Within DFT-r2SCAN, a (100)-oriented CoFeP surface [F-43m] is found to have a surface energy of 1.52 J/m2. a (110)-oriented BeIn2O4 surface [Pnma] was studied in DFT-r2SCAN, where its surface energy equals 1.51 J/m2.